Computed values

[DFT (PBEsol)] tetragonal MnFeSn₄ in I422: total magnetic moment per atom = 0.57 μ_B/atom
[PET-OMat-S (machine-learned potential)] MgMnO2 in R-3m (remark: not the ground state): atomic volume = 10.6 Å³/atom